Ni2Si (Pnma), solute Na atoms, rich limits set by the pure elements or spontaneous vacancies, ignoring other compounds
functional: r2SCAN meta-GGA
remark: this method missed its lab check
equilibrium activation energy Q for diffusion via Ni vacancies in the Ni-rich limit, measured from its lowest-energy site: 3.55 eV
Si-rich equilibrium activation enthalpy of diffusion via V_Ni, with its most stable site as the zero of energy: 1.59 eV